DFT results

We ran r2SCAN on CoAl₅ in P-3m1 (constrained to the PtAl₅ lattice) and found that its density of electronic states g(E) within roughly 0.2 eV on either side of the Fermi level is 0.450 states/eV per atom, its DOS spin polarization near E_F is -23.81 % and its maximum spin magnetic moment on a single atom is 1.077 Bohr magnetons.